Calculated properties

compound, symmetry, system, functional, remark, result, measured
MgSe, "P63mc, No. 186", on the lattice of MgS, r²SCAN, -, theoretical band gap 4.06 eV, "unstrained MgSe (zinc blende, F-43m): band gap = 4.05 eV (300 K)"
delafossite CuTaN2, -, -1% uniaxial strain along [1-100], GLLB-SC, -, theoretical smallest direct gap 2.095 eV, -
WReS2Te2, "P-6m2, No. 187", on the lattice of TiReS2Te2, LDA, -, density of states within about 0.2 eV of the Fermi level 0.587 states/eV per atom, -
K2NiO2, "I4/mmm, No. 139", -, LAK, doubtful: it includes the strain energy of another functional's geometry, energy of formation -1.47 eV per atom, -
Cd4Hg2SSe5, "P3m1, No. 156", -, Stillinger-Weber (force field), -, shear modulus (Hill average) 27.77 GPa; Young's modulus (Hill average) 71.33 GPa; elastic constant C11 94.68 GPa; elastic constant C12 37.74 GPa; elastic constant C13 33.32 GPa; elastic constant C33 97.53 GPa, -
LiAg7, "Fm-3m, No. 225", on the lattice of LiPt7, PET-OMAD-S (machine-learned potential), -, longitudinal speed of sound in a polycrystal 4.798 km/s; transverse speed of sound in a polycrystal 2.273 km/s; elastic Debye temperature 311.9 K, -
WO3, Pm-3m, -1.5% biaxial strain in the (001) plane, BLYP, -, "energy relative to the unstrained cell 12.94 meV/atom; mean in-plane stress, positive in tension -9.978 GPa", -
CoNiCu2, "P3m1, No. 156", "-3% biaxial strain in the (0001) plane, other dimensions held", LDA, -, density of states within about 0.2 eV of the Fermi level 0.875 states/eV per atom; mean Fermi velocity 3.292 10⁵ m/s; spin polarisation near the Fermi level -61.87 %; largest spin moment on one atom 1.625 μB, -